formula & space group & system & theory & IP [eV] \\
\hline
Mg8SiSn3 & Pm-3m & (111) surface, 11.5 Å film & WC & 3.38 \\